At the transition-state theory on ωB97M-V//r2SCAN+rVV10 level, the reaction O-H* + O-Si(OEt)3* → (O)2Si(OEt)2* + EtOH (later ligand exchange; following O-H* + Si(OEt)4 → O-Si(OEt)3* + EtOH; the grafted Si is bonded to one O of the surface) on non-crystalline SiO2 with 4.1 surface OH per nm² (surface cell area 1.45 nm²) (remark: r2SCAN+rVV10 missed its lab check on barriers; one patch of a glass that a learned potential made) shows a log10(k/s⁻¹) at 100 °C of -4.8, a log10(k/s⁻¹) at 200 °C of -1.3, a log10(k/s⁻¹) at 300 °C of 0.9 and a log10(k/s⁻¹) at 400 °C of 2.5.
According to transition-state theory on r2SCAN+rVV10, the reaction O-H* + SiCl4 → O-SiCl3* + HCl (first ligand exchange) on Si(100)-2×1 slab with one OH on every dimer atom on one side of the row and one H on every dimer atom on the other (1.18 nm² surface cell) (remark: this method missed its lab check on barriers) has a log10 k for the surface reaction of the adsorbed reactant (k in s⁻¹, 300 °C) of 6.8 and a log10 k for the surface reaction of the adsorbed reactant (k in s⁻¹, 400 °C) of 7.5.
According to transition-state theory on r2SCAN+rVV10, the reaction H* + H* → H2(g) (recombinative desorption) at the two atoms of one dimer (Ge-H and Ge-H) on hydrogen-passivated germanium (001) 2×1 surface at −3.0% strain parallel to the surface (surface cell area 2.41 nm²) (remark: this method missed its lab check on barriers) has a log10(k/s⁻¹) at 300 °C of -5.0, a log10(k/s⁻¹) at 400 °C of -2.2 and a log10(k/s⁻¹) at 500 °C of -0.1.
At the transition-state theory on r2SCAN+rVV10 level, the etch step (*Ge)2(*GeH)Si(OH) + H2O(g) + H2O(g) → (*Ge)2Si(OH)2 + *GeH2 + H2O(g) (H2O breaking the Si-Ge dimer bond, with a second H2O as the proton's relay) on Si0.5Ge0.5(100)-(2×1), with one H on each dimer atom (at the Si that starts bonded to O at 1.66, Ge at 2.39, Ge at 2.39 and Ge at 2.46 Å, whose 2.46 Å bond breaks, 1.22 nm² cell) (remark: this method missed its lab check on barriers; one random arrangement of the alloy) shows a log₁₀ of the surface reaction rate constant k (s⁻¹) from the adsorbed state at 25 °C of -3.8, a log₁₀ of the surface reaction rate constant k (s⁻¹) from the adsorbed state at 250 °C of 2.5 and a log₁₀ of the surface reaction rate constant k (s⁻¹) from the adsorbed state at 600 °C of 5.9.
According to transition-state theory on ωB97M-V//r2SCAN+rVV10 with a CCSD(T) cluster correction, the reaction N-GaMe2* + NH3 → N-GaMe(NH2)* + CH4 (co-reactant's ligand exchange; following N-H* + GaMe3 → N-GaMe2* + CH4; the grafted Ga is bonded to one N and one NH2 of the surface) on β-Si3N4(0001) with 6.0 NH2 and 6.0 NH per nm² (1.50 nm² cell) (remark: r2SCAN+rVV10 missed its lab check on barriers) has a log10 k (s⁻¹) for barrier crossing from the adsorbed state, 300 °C of -0.4 and a log10 k (s⁻¹) for barrier crossing from the adsorbed state, 400 °C of 1.8.
At the transition-state theory on rev-vdW-DF2//r2SCAN+rVV10 level, the reaction C (second layer) + Si (top layer) → C (top layer) + Si (second layer) (direct exchange between the top two layers; the two bonded atoms swap places directly, with no adatom or vacancy to help) on H-covered Si(001)-2×1, strained by −3.0% in its plane (2.22 nm² cell) (remark: not checked against measurements) shows a log10(k/s⁻¹) at 400 °C of -9.1, a log10(k/s⁻¹) at 600 °C of -3.8, a log10(k/s⁻¹) at 800 °C of -0.6 and a log10(k/s⁻¹) at 1000 °C of 1.7.
At the transition-state theory on rev-vdW-DF2//r2SCAN+rVV10 level, the etch step *Al + *NH2 + HF(g) + H2O(g) → *Al-F + H2O(g) + NH3(g) (HF turning NH2 into NH3, with H2O as the proton's relay) on AlN(0001), with NH2 on three in four of the top Al atoms and NH3 on the rest (1.00 nm² cell) (remark: not checked against measurements; the polar slab has an unscreened field) shows a log10 of the rate constant of crossing the barrier in s⁻¹ (from an intermediate, 25 °C) of -15.3, a log10 of the rate constant of crossing the barrier in s⁻¹ (from an intermediate, 250 °C) of -3.3 and a log10 of the rate constant of crossing the barrier in s⁻¹ (from an intermediate, 600 °C) of 3.0.
According to transition-state theory on RPBE//r2SCAN+rVV10, the reaction Cl* + H* → HCl(g) (recombinative desorption) at the two atoms of one dimer (Si-Cl and Si-H) on hydrogen-covered Si(001)-(2×1) surface, apart from the reaction site, with one arsenic atom in the nearest equivalent top-layer site that has no bond to the reaction site (As not H-terminated, 2.36 nm² slab cell) (remark: r2SCAN+rVV10 missed its lab check on barriers; the products lie above the transition state; the saddle may be that of another motion) has a log10(k/s⁻¹) at 400 °C of -4.1, a log10(k/s⁻¹) at 600 °C of 0.2, a log10(k/s⁻¹) at 800 °C of 3.0 and a log10(k/s⁻¹) at 1000 °C of 4.8.
According to transition-state theory on r2SCAN+rVV10, the reaction NH2* + H* → NH3(g) (recombinative desorption) at two neighbouring top atoms (Ga-NH2 and Ga-H) on H-terminated GaN(0001) apart from the reaction site (75% H coverage of the top-layer atoms, lateral cell area 1.05 nm²) (remark: this method missed its lab check on barriers; the products lie above the transition state; the surface rearranged as it relaxed) has a log10(k/s⁻¹) at 700 °C of 5.7, a log10(k/s⁻¹) at 900 °C of 7.1 and a log10(k/s⁻¹) at 1100 °C of 8.1.
At the transition-state theory on r2SCAN+rVV10 level, the reaction F* + BF2* → BF3 (ligand's removal by a reducing agent's fragment; following BF3 → BF2* + F*; the grafted B is bonded to two Mo of the surface) on bare Mo(110) (1.12 nm² cell) (remark: not checked against measurements; the products lie above the transition state) shows a log10(k/s⁻¹) at 100 °C of 7.3, a log10(k/s⁻¹) at 200 °C of 8.3, a log10(k/s⁻¹) at 300 °C of 9.0 and a log10(k/s⁻¹) at 400 °C of 9.4.
According to transition-state theory on HSE06-D3(BJ)//r2SCAN+rVV10, the reaction O-H* + HfCl4 → O-HfCl3* + HCl (first ligand exchange) on hydroxylated α-Al2O3(1-102), with 4.1 terminal OH and 4.1 bridging OH per nm² (surface cell area 1.22 nm²) (remark: r2SCAN+rVV10 missed its lab check on barriers; the products lie above the transition state) has a common logarithm of the rate constant in s⁻¹ for going from an intermediate over the barrier at 100 °C of -8.5, a common logarithm of the rate constant in s⁻¹ for going from an intermediate over the barrier at 200 °C of -3.7, a common logarithm of the rate constant in s⁻¹ for going from an intermediate over the barrier at 300 °C of -0.6 and a common logarithm of the rate constant in s⁻¹ for going from an intermediate over the barrier at 400 °C of 1.5.
According to transition-state theory on r2SCAN+rVV10, the reaction Ru(dmbd)(CO)3 → Ru(dmbd)(CO)2* + CO* (dissociative adsorption; dmbd = 2,3-dimethylbutadiene) on bare W(110) (1.13 nm² cell) (remark: this method missed its lab check on barriers) has a log10 k (s⁻¹) for barrier crossing from the adsorbed state, 100 °C of 3.6, a log10 k (s⁻¹) for barrier crossing from the adsorbed state, 200 °C of 5.6, a log10 k (s⁻¹) for barrier crossing from the adsorbed state, 300 °C of 6.9 and a log10 k (s⁻¹) for barrier crossing from the adsorbed state, 400 °C of 7.8.
According to transition-state theory on r2SCAN+rVV10, the reaction Sb (second layer) + Si (top layer) → Sb (top layer) + Si (second layer) (direct exchange between the top two layers; the two bonded atoms swap places directly, with no adatom or vacancy to help) on clean Si(001)-2×1 at an in-plane strain of +3.0% (surface cell area 2.51 nm²) (remark: not checked against measurements; a bare dimer is flat rather than buckled in some state; its electronic state is in doubt; on this stretched face a flat dimer may be lower) has a log10(k/s⁻¹) at 400 °C of 7.2, a log10(k/s⁻¹) at 600 °C of 8.6, a log10(k/s⁻¹) at 800 °C of 9.4 and a log10(k/s⁻¹) at 1000 °C of 10.0.
According to transition-state theory on RPBE//r2SCAN+rVV10, the reaction H* + H* → H2(g) (recombinative desorption) at the two atoms of one dimer (Ge-H and Ge-H) on H-terminated Si0.75Ge0.25(001)-(2×1), pseudomorphically strained to Si (−1.0%) (surface cell area 2.36 nm²) (remark: r2SCAN+rVV10 missed its lab check on barriers; one random arrangement of the alloy) has a log10(k/s⁻¹) at 400 °C of -1.2, a log10(k/s⁻¹) at 600 °C of 2.2, a log10(k/s⁻¹) at 800 °C of 4.4 and a log10(k/s⁻¹) at 1000 °C of 5.9.
According to transition-state theory on HSE06-D3(BJ)//r2SCAN+rVV10, the reaction H* + H* → H2(g) (recombinative desorption) at neighbouring atoms of two dimers in one row (Si-H and Sn-H) on otherwise clean Si(001)-2×1 (2.36 nm² cell) (remark: r2SCAN+rVV10 missed its lab check on barriers; a state with two lone dangling bonds may have a lower, spin-polarized form) has a log10(k/s⁻¹) at 400 °C of 1.9, a log10(k/s⁻¹) at 600 °C of 4.5, a log10(k/s⁻¹) at 800 °C of 6.1 and a log10(k/s⁻¹) at 1000 °C of 7.3.
According to transition-state theory on r2SCAN+rVV10, the reaction O-H* + InEt3 → O-InEt2* + C2H6 (first ligand exchange) on hydroxylated β-Ga2O3(010) with a terminal-OH coverage of 5.8 per nm² and a bridging-OH coverage of 5.8 per nm² (surface cell area 1.37 nm²) (remark: this method missed its lab check on barriers) has a log10 k (s⁻¹) for barrier crossing from the adsorbed state, 100 °C of 6.6, a log10 k (s⁻¹) for barrier crossing from the adsorbed state, 200 °C of 7.8, a log10 k (s⁻¹) for barrier crossing from the adsorbed state, 300 °C of 8.5 and a log10 k (s⁻¹) for barrier crossing from the adsorbed state, 400 °C of 9.1.